Calculated properties

Calculations on a surface Hf atom (bonded to 6 O; 1.7 Å below the adsorbate-free surface's top heavy atom) beside intact adsorbed Cl2 on aminated (001) surface of monoclinic HfO2 with 3.8 bridging NH2 and 3.8 bridging OH groups per nm² (areal coverage of 0.95 per square nanometer) with HSE06 ΔSCF on r2SCAN+rVV10 geometries (remark: its lab check passed, but had no case like this; the surface is metastable, as it has a lower form; its calibration, in a metal, may not carry over; at best metastable, as a reacted form is lower; a bond of the surface opens; less sure for a transition metal in a compound) yield a Hf 4f7/2 core-level binding energy (CLBE, from the surface's pre-adsorption vacuum level, aligned to one measured peak) of 20.87 eV.